Task: estimate the r²SCAN result for Ba2SrRuO6 (space group Fm-3m).
Answer: Bader partial charge averaged over Ba sites 1.61 e, Bader partial charge averaged over Sr sites 1.56 e, Bader partial charge averaged over Ru sites 2.29 e and Bader partial charge averaged over O sites -1.18 e

Q: What does r²SCAN give for ScY2Li3Se6 (space group C2/m, no. 12)?
A: The Bader partial charge averaged over Li sites is 0.91 e, the Bader partial charge averaged over Y sites is 1.96 e, the Bader partial charge averaged over Sc sites is 1.82 e and the Bader partial charge averaged over Se sites is -1.41 e.

Task: estimate the r²SCAN result for AcCu3Cs2F12 (space group R-3m, no. 166).
Answer: Bader partial charge averaged over Cs sites 0.94 e, Bader partial charge averaged over Cu sites 1.55 e, Bader partial charge averaged over Ac sites 2.51 e and Bader partial charge averaged over F sites -0.75 e

Q: What does r²SCAN give for In2AuPdBa (space group P4/nmm, no. 129)?
A: The Bader partial charge averaged over Ba sites is 1.32 e, the Bader partial charge averaged over Pd sites is -0.79 e, the Bader partial charge averaged over Au sites is -1.18 e and the Bader partial charge averaged over In sites is 0.32 e.

Task: estimate the r2SCAN+rVV10 result for C4H4N4O2Zn (space group P21/c, no. 14).
Answer: Bader partial charge averaged over Zn sites 1.33 e, Bader partial charge averaged over C sites 0.70 e, Bader partial charge averaged over O sites -1.26 e, Bader partial charge averaged over N sites -0.47 e and Bader partial charge averaged over H sites 0.08 e

Q: What does r2SCAN+rVV10 give for ZnHgTe2 (space group R3m, no. 160)?
A: The Bader partial charge averaged over Hg sites is 0.15 e, the Bader partial charge averaged over Zn sites is 0.61 e and the Bader partial charge averaged over Te sites is -0.38 e.

Q: What does r²SCAN give for Ca2SeS (space group R-3m, no. 166)?
A: The Bader partial charge averaged over Ca sites is 1.51 e, the Bader partial charge averaged over Se sites is -1.49 e and the Bader partial charge averaged over S sites is -1.53 e.

Q: What does r²SCAN give for Ga5Ru4Co (space group P4/mmm, no. 123)?
A: The Bader partial charge averaged over Co sites is -0.24 e, the Bader partial charge averaged over Ru sites is -0.58 e and the Bader partial charge averaged over Ga sites is 0.51 e.

Task: estimate the r²SCAN result for PtEu2Si3 (space group P6/mmm, no. 191).
Answer: Bader partial charge averaged over Eu sites 1.40 e, Bader partial charge averaged over Pt sites -1.70 e and Bader partial charge averaged over Si sites -0.37 e

Q: What does r²SCAN give for FeMo2Ta3 (space group P4/mmm, no. 123)?
A: The Bader partial charge averaged over Ta sites is 0.65 e, the Bader partial charge averaged over Mo sites is -0.59 e and the Bader partial charge averaged over Fe sites is -0.76 e.

Q: What does r²SCAN give for Ca2CrN3 (space group C2/c)?
A: The Bader partial charge averaged over Ca sites is 1.49 e, the Bader partial charge averaged over Cr sites is 1.67 e and the Bader partial charge averaged over N sites is -1.55 e.

Task: estimate the r²SCAN result for Ga4Pt2Sr3 (space group C2/m, no. 12).
Answer: Bader partial charge averaged over Sr sites 1.37 e, Bader partial charge averaged over Pt sites -1.52 e and Bader partial charge averaged over Ga sites -0.27 e

Task: estimate the r²SCAN result for Ir7Y2B3 (space group P6/mmm, no. 191).
Answer: Bader partial charge averaged over Y sites 1.82 e, Bader partial charge averaged over Ir sites -0.56 e and Bader partial charge averaged over B sites 0.10 e

Q: What does r2SCAN+rVV10 give for Th2K3RbTe6 (space group C2/m, no. 12)?
A: The Bader partial charge averaged over Rb sites is 0.76 e, the Bader partial charge averaged over K sites is 0.80 e, the Bader partial charge averaged over Th sites is 2.06 e and the Bader partial charge averaged over Te sites is -1.21 e.

Q: What does r2SCAN+U give for FeMnSi2O6 (space group C2/c, no. 15)?
A: The Bader partial charge averaged over Mn sites is 1.58 e, the Bader partial charge averaged over Fe sites is 1.47 e, the Bader partial charge averaged over Si sites is 3.33 e and the Bader partial charge averaged over O sites is -1.62 e.

Q: What does r²SCAN give for multilayer Ti3C2 MXene?
A: The Bader partial charge averaged over Ti sites is 1.34 e and the Bader partial charge averaged over C sites is -2.01 e.